| Compound | Space group | Case | Method | Remark | Result |
|---|---|---|---|---|---|
| Hf2Cr3Si | P63/mmc | Nb substituting for Hf, 1 in 12 | HSE06 | doubtful: it includes the strain energy of another functional's geometry | ΔE_sub -0.17 eV |
| (100)-oriented VNbO5 surface | P4/nmm | 13.5 Å film | PBEsol | - | calculated E_g 1.80 eV |
| LiBaBi | P63/mmc | - | HSE06 | - | calculated smallest direct gap 1.152 eV |
| KCrO2 | P63/mmc | - | PBEsol | not the ground state | total magnetic moment per atom 0.75 μ_B/atom |